DFT results

monoclinic hafnium oxide (No. 14), point defect N_O, on the O site with 3 Hf neighbours at a mean 2.08 Å, net spin 1 μB at charge +2 and 0 μB at charge +1, in a metastable form at charge +1 by r2SCAN (remark: it has rearranged away from the named sites; one charge is never the lowest (negative U); from an extrapolated curve; such barriers missed their lab check, and real ones can be far lower) => Marcus capture barrier (electron capture at charge +2) 0.63 eV
gaseous Fe(thd)2, thd: 2,2,6,6-tetramethyl-3,5-heptanedionato by r²SCAN-D4//PBE0-D3(BJ) => energy of the triplet relative to the quintet 42.9 kJ/mol